Simulation summary

crystal	space group	system	theory	result
YIn$_{2}$SbTe$_{6}$	No. 6	same cell size and shape as BiIn$_{2}$SbTe$_{6}$	rVV10	softest optical mode frequency at q = 0 (negative if unstable) 20.84 cm^-1
RbCoSe$_{2}$	No. 119	-	HISS	softest optical mode frequency at q = 0 (negative if unstable) -39.15 cm^-1
PoO$_{2}$	No. 225	+1% (001) biaxial strain	PET-MAD-S 1.6+D3(BJ) (machine-learned potential)	softest optical mode frequency at q = 0 (negative if unstable) -84.81 cm^-1
ZnPdP	No. 216	-	HSE12s	softest optical mode frequency at q = 0 (negative if unstable) 96.54 cm^-1
NaInS$_{2}$	No. 164	-	GGA-PBEsol	softest optical mode frequency at q = 0 (negative if unstable) 104.5 cm^-1; relative permittivity ε$_{r}$ (electronic contribution, averaged over directions) 6.068; orientationally averaged refractive index in the long-wavelength limit 2.463; double refraction (n$_{e}$ − n$_{o}$) -0.354
Sc$_{2}$RuIn	No. 123	6 GPa	PET-OMAD-S (machine-learned potential)	softest optical mode frequency at q = 0 (negative if unstable) 125.0 cm^-1
SnWO$_{5}$	No. 38	-	DFT-LDA	softest optical mode frequency at q = 0 (negative if unstable) -88.89 cm^-1
Li$_{2}$ScTlS$_{2}$Se$_{2}$	No. 1	under uniaxial strain of -0.75% in the [010] direction	r²SCAN	softest optical mode frequency at q = 0 (negative if unstable) 63.22 cm^-1